Compound & Space group & Method & Calculated band gap with spin-orbit coupling [eV] \\
\hline
orthorhombic RbFeUS$_3$ & Cmcm, No. 63 & r²SCAN & 0.00 \\
orthorhombic Hf$_3$Mo & Immm, No. 71 & r²SCAN & 0.00 \\
rhombohedral BaCa$_2$Zn$_2$Sn$_2$ & R$\bar{3}$m, No. 166 & r²SCAN & 0.00 \\
FrAmTe4 & P4/nbm & r²SCAN+rVV10 & 0.00 \\
monoclinic RhGeSb & P2$_1$/c, No. 14 & HSE & 0.00 \\
trigonal Pt$_2$InSe$_3$ & P$\bar{3}$m1, No. 164 & HSE & 0.00 \\
trigonal TlAgMn$_2$Br$_8$ & P$\bar{3}$, No. 147 & r²SCAN+U+rVV10 & 0.00 \\
hexagonal LaRh$_3$Pt$_2$ & P6/mmm, No. 191 & r²SCAN & 0.00 \\
cubic Cs$_4$SrU$_3$O$_{12}$ & Im$\bar{3}$m, No. 229 & HSE & 2.93 \\
monoclinic Sr$_2$InSn & P2$_1$/m, No. 11 & r²SCAN & 0.00 \\
monoclinic CuPtTe$_4$ & P2/m, No. 10 & r²SCAN+rVV10 & 0.00 \\
Na2EuInSb2 & Pmc21 & r²SCAN+rVV10 & 0.00 \\